DFT results

[PBEsol] tetragonal MgAg2Cu in I-4m2, Va_{Mg}^× center, 36 atoms per supercell, pure elements as reference: ΔE_f = 1.8 eV
[PBEsol] rhombohedral Mg2Zn3SSe4 in R3m, Va_{Mg}^× center (site 2 of 2), 40 atoms per supercell, pure elements as reference (remark: doubtful): ΔE_f = 4.7 eV
[LDA] Mo2SSeTe2, neutral Mo vacancy (next to 1 S, 2 Se and 3 Te) in a sheet, 36-atom cell, from the pure elements (remark: doubtful: it includes the strain energy of another functional's geometry): ΔE_f = 4.8 eV
[PBEsol] monoclinic TaMo3Ge4Si4 in Pm, Va_{Si}^× center (next to 3 Ge, 3 Mo, 2 Si and 2 Ta), 24 atoms per supercell, pure elements as reference: ΔE_f = 4.1 eV
[r2SCAN] VPt4Pd2 in C2/m, neutral V-on-Pd antisite, 28-atom cell, from the pure elements: ΔE_f = -1.0 eV
[r2SCAN] tetragonal RbNaO in P4/nmm, Va_{Rb}^× center, 24 atoms per supercell, pure elements as reference: ΔE_f = 1.9 eV
[TM] cubic TiVMoCo in F-43m, Va_{Ti}^× center, 32 atoms per supercell, pure elements as reference (remark: doubtful: it includes the strain energy of another functional's geometry): ΔE_f = 3.7 eV
[HSE06] monoclinic Ti8C3N2 in C2/m, Va_{Ti}^× center (next to 2 C and 1 N), 26 atoms per supercell, pure elements as reference (remark: doubtful: it includes the strain energy of another functional's geometry): ΔE_f = 4.0 eV